| Crystal | Symmetry | Case | Functional | Remark | Result |
|---|---|---|---|---|---|
| CaPbSb4O12 | P-31m, trigonal | - | vdW-DF-C09 | doubtful | m_h* (harmonic average over directions) 2.801 m₀ |
| GaYBa2S5 | Cmc2_1, orthorhombic | ε_biax = -1.5% in the (010) plane, all other strains zero | DFT (PBEsol) | - | energy relative to the unstrained structure 4.401 meV per atom; direction-averaged in-plane stress σ_ip (positive for tension) -1.841 GPa |
| AlIn3Sb4 | Cm, monoclinic | +3% (010) biaxial strain | DFT (PBEsol) | - | volume per atom 34.6 Å³ per atom |
| Al3Cu3Ni2 | C2/m, monoclinic | - | PET-OMat-S (machine-learned potential) | - | heat of formation -0.29 eV per atom |